DFT results

Formula & Case & Method & Remark & Atoms-in-molecules (AIM) charge on the Al undergoing attack [e] & net atomic charge of the leaving O from Bader analysis [e] \\
\hline
a-LaAlO$_{3}$ & reaction Al-O + HCl → Al-Cl + H-O of one molecule with one Al-O bond, at one 1.79 Å bond picked as typical, with the attacked Al bonded to 4 O, and the leaving O to 2 Al and 1 La at angles of 93° and 126° to the bond, before the molecule comes & r2SCAN+rVV10 & a learned potential made the glass & 2.47 & -1.63 \\